When Cd4S3Se in P3m1 is calculated with GGA-PBEsol, the elastic stiffness c33 is 91.49 GPa, the elastic stiffness c44 is 14.27 GPa, the Poisson's ratio (Voigt–Reuss–Hill average) is 0.370, the polycrystalline longitudinal sound velocity is 3.985 km s⁻¹, the aggregate shear-wave velocity VS is 1.809 km s⁻¹ and the θD^el is 206.2 K.
When CrNbN2 in R-3m (at 5 gigapascals) is calculated with GGA-PBE, the N(E) within ~0.2 eV of EF is 0.500 states/eV per atom, the Fermi-surface average of vF is 4.959 10⁵ m/s, the spin polarization near the Fermi level is -1.41 % and the largest local spin magnetic moment μ_spin is 2.010 Bohr magnetons.
We ran Stillinger-Weber (force field) on Hg6SSe5 in P3m1 (remark: without LO-TO splitting) and found that its maximum zone-center phonon frequency (no LO-TO splitting) is 334 cm-1.
When Hf2TiO6 in P-3m1 is calculated with GGA-PBE, the ΔEf is -3.23 eV atom⁻¹.
When Sc2CoFeO6 in R3 is calculated with PET-OMat-S (machine-learned potential), the bulk elastic modulus is 176 GPa.
When MnFe3 in Cmmm is calculated with GGA-PBE (remark: doubtful: it includes the strain energy of another functional's geometry), the ΔEf is 0.16 eV atom⁻¹.
When Pb4Se3S in Pm-3m is calculated with GGA-PBE (remark: without LO-TO splitting), the maximum zone-center phonon frequency (no LO-TO splitting) is 88 cm-1.
We ran DFT-LDA on TaNbO5 in Pm (remark: doubtful) and found that its electron effective mass m* is 0.52 m_0.
We ran MACE-MPA-0 (machine-learned potential) on Ga3PAs2 in Cm (Imm2 ordering) and found that its V/N is 22.6 Å^3/atom.
We ran PW91 on La2Ag4InGa in R-3m and found that its N(E) within ~0.2 eV of EF is 0.369 states/eV per atom.
We ran rigid-ion Morse (force field) on MgNiO2 in R-3m (+2.4% biaxial (0001) strain at constant perpendicular cell length) and found that its E_strained − E_unstrained is 13.65 meV atom⁻¹ and its ⟨σ∥⟩ (tension positive) is 9.185 GPa.
We ran GGA-PBE on GaAlN2O8 in C2 ((001)-plane biaxial strain: +0.8%) and found that its V/N is 11.2 Å^3/atom.
When a sheet of Ti4SeS7 (uniaxial strain of -1.5% parallel to the shortest primitive vector) is calculated with GGA-PBEsol (remark: doubtful: the cells may differ in a second way, such as a distortion that only some of them made, so their differences needn't come from the stated change), the E_strained − E_unstrained is 2.075 meV atom⁻¹ and the 2D uniaxial stress σ (positive in tension) is -1.262 N/m.
We ran GGA-PBE on TaNbCN in Pmm2 and found that its lattice parameter a is 2.875 Å, its length of lattice vector b is 3.010 Å, its cell length c is 10.39 Å, its crystallographic density Dx is 11.07 g/cm^3 and its ⟨dNN⟩ is 2.243 Å.
When Sr2HfTiO6 in P4/mmm (at 12 GPa) is calculated with GGA-PBEsol (remark: doubtful), the hole effective mass (harmonic mean over directions) is 1.165 m_0.
When BaSrZrTiO6 in Pmmm is calculated with r²SCAN (remark: doubtful), the hole effective mass (harmonic mean over directions) is 1.353 m_0.